DFT results

| Crystal | Space group | Case | Theory | Remark | Result | measured |
|---|---|---|---|---|---|---|
| chalcopyrite ZnGeP₂ | I4̄2d | - | PBEsol | - | mass per unit volume 4.195 g cm⁻³; average distance from each atom to its closest neighbor 2.341 Å; a-axis length 5.432 Å; c 10.73 Å; mean interatomic distance between zinc and its 4 nearest neighbouring atoms 2.346 Å | density 4.17 g/cm³ (chalcopyrite), a = 5.46, c = 10.76 Å (chalcopyrite) |
| Ga₂AsSb | P3m1 | (112̄0) slab, 8.4 Å film | r²SCAN+D3(BJ)-ATM | - | computed bandgap 1.33 eV | bulk GaAs0.5Sb0.5 (alloy, F-43m): band gap 0.81 eV |
| GeSi₅N₈ | Pm | neutral vacant N site (Va_N) (site 3 of 8), 28-atom cell, from the pure elements | MACE-MPA-0 (machine-learned potential) | - | defect formation energy 4.72 eV | - |
| A15 Nb3Ge | Pm-3n | As substituting for Ge, 1 in 8 | r2SCAN | - | substitutional energy -0.40 eV | - |
| 2H-ZnSe | - | (101̄0) slab, 13.8 Å film | PBEsol | - | γ_surf 0.37 J/m² | ZnSe (F-43m): surface energy 0.6 J/m² ((110) face, fracture energy, fracture experiments) |
| TaNb₂N₃ | Cm | (010) slab, 4.4 Å film | PBEsol | - | work function 3.99 eV | - |
| fcc La | Fm3̄m | (001) slab, 15.4 Å film | LDA | doubtful: it includes the strain energy of another functional's geometry | γ_surf 0.85 J/m² | - |
| SnReS₃Se | P3m1 | Sn-site Al (Al_Sn), 1 in 4 | MACE-MPA-0 (machine-learned potential) | doubtful: it includes the strain energy of another functional's geometry | substitutional energy -1.89 eV | - |